Simulation summary

DFT (r2SCAN) predicts that BaAg4Ge (Cmcm) has a theoretical bandgap energy of 0.00 eV.